Computed values

Crystal, System, Functional, Remark, Result
a regular O atom (as a self-trapping site) near the interface of amorphous HfO2 on amorphous SiO2, "1.1 Å into the amorphous HfO2 from interface 1, at a site bonded to 2 Hf", hybrid DFT (HSE06), one site in one model, net spin moment (charge state +2) 0.00 μB
H interstitial near the Si2N2O–Si(001) interface, "0.5 Å into Si from interface 1, 1 Si bonds at q = +1, 1 Si bonds at q = -1", hybrid DFT (HSE06), one site in one model, "net spin moment (charge state +1) 0.00 μB; length of the H atom's shortest bond, to Si (charge state +1) 1.503 Å; intrinsic atomic orbital (IAO) charge of the H atom (charge state +1) -0.16 e"
In on Hf's site near the interface of amorphous HfO2 on amorphous InGaZn4O7, "6.0 Å into the amorphous HfO2 from interface 2, at a site bonded to 6 O", hybrid DFT (HSE06), one site in one model, "net spin moment (charge state -1) 0.00 μB; length of the In atom's shortest bond, to O (charge state -1) 2.025 Å; intrinsic atomic orbital (IAO) charge of the In atom (charge state -1) 1.17 e"
As vacancy near the Al2O3/In0.5Ga0.5As(001) interface with As termination, "1.1 Å into the In0.5Ga0.5As from interface 1, the upper As-terminated (001) face of In0.5Ga0.5As against Al2O3, at a site bonded to 1 Al + 1 Ga + 1 In", hybrid DFT (HSE06), one site in one model, "net spin moment (charge state +2) 1 μB; shortest distance across the vacancy, Ga-In (charge state +2) 4.57 Å; largest Hirshfeld spin of one atom, on In (charge state +2) 0.42 μB"
an N vacancy with added H near the interface of SiO2 on the polar faces of GaN, "3.9 Å into the GaN from interface 1, the Ga face, (0001), of GaN against SiO2", hybrid DFT (HSE06), one site in one model, "net spin moment (charge state +1) 1 μB; length of the H atom's shortest bond, to Ga (charge state +1) 1.741 Å; intrinsic atomic orbital (IAO) charge of the H atom (charge state +1) -0.14 e; largest Hirshfeld spin of one atom, on Ga (charge state +1) 0.23 μB"
vacant arsenic site near the boundary between the HfO2 overlayer and gallium-terminated GaAs(001), "7.6 Å into the GaAs from interface 1, the upper cation-terminated (001) face of GaAs against HfO2, site bonded to 4 Ga", hybrid DFT (HSE06), one site in one model, "net spin moment (charge state -2) 1 μB; shortest distance across the vacancy, Ga-Ga (charge state -2) 2.53 Å; largest Hirshfeld spin of one atom, on Ga (charge state -2) 0.24 μB"
"missing O atom with N added, near the boundary of amorphous Hf0.5Zr0.5O2 on amorphous SiO2", "within non-crystalline Hf0.5Zr0.5O2, 1.2 Å from interface no. 1", hybrid DFT (HSE06), one site in one model, "net spin moment (charge state -1) 0.00 μB; length of the N atom's shortest bond, to Hf (charge state -1) 2.010 Å; intrinsic atomic orbital (IAO) charge of the N atom (charge state -1) -0.90 e"
a Ge dangling bond (backed by three O) with added O near the interface of GeO2 on Ge(001), 3.6 Å into the amorphous GeO2 from interface 2, hybrid DFT (HSE06), one site in one model; the passivant also bonds to other atoms; its rebonding leaves an atom further out short of a bond, "net spin moment (charge state -1) 0.00 μB; length of the O atom's shortest bond, to Ge (charge state -1) 1.750 Å; intrinsic atomic orbital (IAO) charge of the O atom (charge state -1) -0.84 e"
near-interface O vacancy complexed with 2 F atoms at a-SiO2/β-Ga2O3(-201), 1.0 Å from interface 1 on the β-Ga2O3 side, hybrid DFT (HSE06), one site in one model, net spin moment (charge state 0) 0.00 μB
SiO2 on Si(110), "Si dangling bond (backed by three Si, a centre of the Pb family) with added Cl near the interface, 0.8 Å into the Si from interface 2", hybrid DFT (HSE06), one site in one model, "net spin moment (charge state 0) 0.00 μB; length of the Cl atom's shortest bond, to Si (charge state 0) 2.043 Å; intrinsic atomic orbital (IAO) charge of the Cl atom (charge state 0) -0.24 e"
interstitial O near the interface of amorphous HfO2 on amorphous InGaZnO4, "1.1 Å into the amorphous HfO2 from interface 2, bonded to 1 Hf + 1 O + 1 Zn at charge +2, bonded to 3 Hf at charge -2", hybrid DFT (HSE06), one site in one model, "net spin moment (charge state 0) 0.00 μB; length of the O atom's shortest bond, to O (charge state 0) 1.435 Å; intrinsic atomic orbital (IAO) charge of the O atom (charge state 0) -0.39 e"
interstitial H near the interface of amorphous Y2O3 on amorphous SiO2, "5.6 Å into the amorphous Y2O3 from interface 2, bonded to 1 O + 1 Y at charge +1, bonded to 4 Y at charge -2", hybrid DFT (HSE06), one site in one model; its depth differs with its charge, "net spin moment (charge state -2) 1 μB; length of the H atom's shortest bond, to Y (charge state -2) 2.108 Å; intrinsic atomic orbital (IAO) charge of the H atom (charge state -2) -0.26 e; largest Hirshfeld spin of one atom, on Y (charge state -2) 0.27 μB"
O-vacancy–2H complex near the interface of a Si4O5N2 overlayer on Si(001), "within non-crystalline Si4O5N2, 4.7 Å from interface no. 1", hybrid DFT (HSE06), one site in one model; the passivant doesn't stay bonded at the defect; the defect moves or rebonds away from this site; its rebonding leaves an atom further out short of a bond, net spin moment (charge state +4) 0.00 μB
a Si vacancy near the interface of pseudomorphic Ge on Si(001), "0.7 Å into the Si from interface 1, at a site bonded to 2 Ge + 2 Si", hybrid DFT (HSE06), one site in one model, "net spin moment (charge state -2) 2 μB; shortest distance across the vacancy, Ge-Ge (charge state -2) 2.96 Å; largest Hirshfeld spin of one atom, on Si (charge state -2) 0.22 μB"
C dangling bond (backed by three Si) with added OH near the interface of Al2O3 on 4H-SiC(0001), "distance from interface 2 1.1 Å, within 4H-SiC, (000-1) C-face in contact with Al2O3", hybrid DFT (HSE06), one site in one model; the passivant also bonds to other atoms; its depth differs with its charge, net spin moment (charge state 0) 0.00 μB
C on Si's site with added H near the interface of nitrided SiO2 on 4H-SiC(11-20), Δz = 6.8 Å into 4H-SiC from interface 1, hybrid DFT (HSE06), one site in one model; the passivant doesn't stay bonded at the defect, "net spin moment (charge state 0) 1 μB; largest Hirshfeld spin of one atom, on C (charge state 0) 0.43 μB"
O vacancy in the interfacial region between an amorphous Al2O3 film and the ZnO(11-20) substrate, "0.5 angstroms inside the ZnO from interface 1, at a site with 1 Al and 3 Zn bonds", hybrid DFT (HSE06), one site in one model, "net spin moment (charge state 0) 0.00 μB; shortest distance across the vacancy, Zn-Zn (charge state 0) 2.77 Å"
a P vacancy near the interface of Al2O3 on In-terminated InP(001), "4.9 Å into the InP from interface 2, the lower cation-terminated (001) face of InP against Al2O3, at a site bonded to 4 In", hybrid DFT (HSE06), one site in one model, "net spin moment (charge state +3) 0.00 μB; shortest distance across the vacancy, In-In (charge state +3) 5.10 Å"